First-principles data

1. orthorhombic LiAlBr4 in Cmmm, #65: LDA energy of formation -1.5 eV per atom
2. tetragonal NiHgZn2 in P4/mmm, #123: PBE (remark: doubtful) mean Fermi velocity 7.029 10⁵ m/s
3. monoclinic Hf6C5 in C2/m, #12, (001)-plane biaxial strain: +2.4%: SCAN density of states within about 0.4 eV of the Fermi level 0.223 states/eV per atom
4. trigonal CdZn5S4Se2 in P3m1, #156, -0.8% [1-100] uniaxial strain: MACE-MPA-0+D3(BJ) (machine-learned potential) energy relative to the unstrained cell 0.287 meV/atom, uniaxial stress, positive in tension -0.546 GPa